{"compound": "a-InGaZnO4", "system": "Ga atom (bonded to 4 O and 1 H; to 4 O without the defect; 1.74 Å from the defect) at an O vacancy holding one H (charge -1; as H on metal; the missing O was bonded to 2 Ga and 1 Zn; nearest metals Ga at 1.9 Å, Zn at 2.1 Å, Ga at 2.7 Å, Ga at 3.1 Å and Zn at 3.4 Å)", "method": "r2SCAN meta-GGA", "remark": "not checked against measurements; a learned potential made the glass; it may ionize in a larger cell; metals trap two of the electrons, and in HSE06 such forms are almost never as stable as charge +1; without the cell's charged background, about 0.2 eV higher per unit of positive charge; with the core hole its sign may differ", "initial-state ΔBE(Ga 1s) vs. the Ga mean in the defect-free film [eV]": 0.15, "defect-induced initial-state shift in the Ga 1s binding energy of the same atom [eV]": 0.26}